DFT results

Task: estimate the optB88-vdW result for V_Y^0 in YNiAl4 (P21/m) (supercell size: 24 atoms).
Answer: density of states within about 0.4 eV of the Fermi level 0.343 states/eV per atom

Q: What does r²SCAN+rVV10 give for the (100) surface of Ca2MgNi2 (Immm) (film 10.3 angstroms in thickness)?
A: The surface energy is 1.10 J/m2.

Task: estimate the r²SCAN+rVV10 result for a neutral Ni vacancy in NiN2S2 (C2/m) (35-atom cell, from the pure elements).
Answer: formation energy 3.02 eV

Task: estimate the r²SCAN result for Ba_Sr in SrBi2O6 (P-31m) (on 1 of 6 sublattice sites).
Answer: substitution energy 0.14 eV

Q: What does HISS give for the (100) surface of TiMo8 (I4/mmm) (9.4 Å film)?
A: The theoretical band gap is 0.00 eV.

Task: estimate the SOGGA result for MgTa2Se2S2 (Pnnm) (remark: doubtful: the gap is so narrow that the bands may be inverted).
Answer: mean electron effective mass 0.54 m_e

Task: estimate the r²SCAN result for Sb_Ga^0 (site 3 of 6) in Ga6PAs4Sb (Pmm2) (pure-element reservoirs, 24-atom supercell) (remark: doubtful).
Answer: formation energy 2.61 eV

Task: estimate the GGA-PBEsol result for V_Co^0 in MnCo2Ga3 (P4/mmm) (pure-element reservoirs, 24-atom supercell).
Answer: formation energy 0.49 eV